With OFR2, we obtain for Co3Ni3RuTi (space group No. 38) a density of states within about 0.2 eV of the Fermi level of 1.193 states/eV per atom, a spin polarisation near the Fermi level of -57.58 % and a largest spin moment on one atom of 1.646 μB. Calculations on Sn5PbSe6 (space group No. 12) with r2SCAN meta-GGA yield a volume of 27.6 Å³/atom. Calculations on a two-dimensional (2D) nanosheet of CrCoS2Br2 (uniaxially strained by -2% along a shortest lattice vector) with MACE-MPA-0 (machine-learned potential) yield an energy relative to the unstrained cell of 2.814 meV/atom and a uniaxial stress, positive in tension of -1.731 N/m. Calculations on MoB3 (space group No. 166) with DFT-LDA yield a density of states within about 0.2 eV of the Fermi level of 0.112 states/eV per atom.